PBEsol + Boltzmann transport with a constant relaxation time predicts that tetragonal BiNi$_2$Y$_5$ (space group I4/mcm, #140) (r2SCAN structure) (remark: the same calculation in r2SCAN missed its lab check on Hall coefficients for a constant mean free path) has an ordinary low-field Hall coefficient R$_H$ for B ∥ a at 295 K (negative for electrons) of 6.84 ×10⁻¹⁰ m³/C, a low-field ordinary Hall coefficient R$_H$ at 295 K for B ∥ c of -7.15 ×10⁻¹⁰ m³/C and an orientation-averaged normal Hall coefficient at 295 K (low field, negative for n-type conduction) of 2.18 ×10⁻¹⁰ m³/C. HSE06 gives Rh$_{Hf}$ in monoclinic hafnia (space group P2$_1$/c, #14) (net spin 0 μB at charge -3 and 1 μB at charge -4, in a metastable form at charge -3) (remark: a lower electronic state was found; one charge is never the lowest (negative U); such barriers missed their lab check, and real ones can be far lower) a classical electron capture barrier at charge -3 from the configuration coordinate diagram of 0.06 eV and a non-radiative electron-capture barrier by Marcus theory, starting from charge state -3 of 0.04 eV. RPBE gives a threefold-coordinated Si atom with one dangling bond and three N neighbours, near the interface between Si$_3$N$_4$ and the polar faces of GaN (1.0 Å into the amorphous Si3N4 from interface 2, the N face, (000-1), of GaN against Si3N4, total charge 0, reaction: Si• + H2 → Si-H + H) (remark: one path at one site in one model; not checked against measurements) an energy of the reaction-path starting point relative to the neutral dangling bond and H$_2$ at infinite separation of 0.49 eV, a relative energy of the transition state (zero: separated neutral dangling bond and H$_2$ gas molecule) of 1.12 eV and an energy of the separated products relative to the separated reactants of 0.86 eV. r2SCAN-D4/SMD//B3LYP-D4 predicts that aqueous Si-O scission with H$_2$F$_3$⁻ as the etching species (Si(OH)$_2$F-OSi(OH)$_3$ cluster for SiO$_2$) (3 further explicit waters, etchant at 1 mol/L, associative path) (remark: this method missed its lab check) has a Gibbs energy ΔG of the post-reactive complex relative to the reactants at infinite separation (25 °C) of -21.0 kJ/mol. PBEsol predicts that 3-atom iridium cluster on an unsupported MoS$_2$ monolayer with one out of 16 upper-layer S atoms missing (lowest form found, unreacted with the surface) (remark: the same calculation in r2SCAN+rVV10 missed its lab check; each separated part has a vacancy of its own) has an average adatom–adatom binding energy per atom of the cluster, isolated-adatom reference (positive = attractive) of 0.09 eV and an energy cost of splitting off one atom as an isolated adatom of 0.64 eV. r2SCAN-D4//ωB97X-D3(BJ) gives the gas-phase DEA reaction AlHI + e⁻ → AlH + I⁻ (remark: not checked against measurements) a 0 K thermochemical threshold energy of -0.45 eV. r2SCAN gives B2 CdSc (space group Pm$\bar{3}$m, #221) (r2SCAN structure) a ρ₀λ product (constant mean free path approximation) of 11.8 ×10⁻¹⁶ Ω m². scalar-relativistic LDA predicts that the V + Fe system (two neutral atoms in free space) (lowest electronic state found, head-on collision, by centre-of-mass energy) (remark: not checked against measurements) has a classical turning point at 1000 eV of 0.507 Å and a classical turning point at 3000 eV of 0.3447 Å. Experiment gives BN (F-43m) a = 3.62 Å (zincblende, 298 K). r2SCAN predicts that cubic boron nitride (space group F$\bar{4}$3m, #216) has an a of 3.610 Å. HSE06 at r2SCAN's lattice predicts that N$_{i}$ in monoclinic IGZO (space group P2/m, #10) (Ga and Zn ordered in rows, charge +3, C1 symmetry, local vibrational mode: the highest of 3 found about its light atoms, mainly a stretch of O-N) (remark: its lab check passed, but had no case like this; further local modes may be missing) has a wave number within the harmonic approximation of 1467 1/cm. RPBE predicts that cubic iridium (space group Fm$\bar{3}$m, #225) (in shear on (001) along [110], other stresses relaxed) (remark: the same calculation in r2SCAN missed its lab check; in r2SCAN an instability sets in before the peak) has a theoretical strength in shear τ$_{th}$ (first local maximum of the Cauchy stress) of 29.1 GPa. r2SCAN predicts that a Zn atom (bonded to 4 O; 2.78 Å from the defect) at interstitial H (charge -1; as a hydroxyl; nearest metals In at 2.5 Å, In at 2.6 Å, In at 2.7 Å, Zn at 2.8 Å and In at 2.8 Å) in amorphous phase of In-Ga-Zn-O with 3:1:1 cation stoichiometry (remark: such values missed their lab check; a learned potential made the glass; metals trap two of the electrons, and in HSE06 such forms are almost never as stable as charge +1; includes a lasting rearrangement of the glass) has a C_Q(⁶⁷Zn) of 30.8 MHz and an EFG tensor asymmetry of 0.18.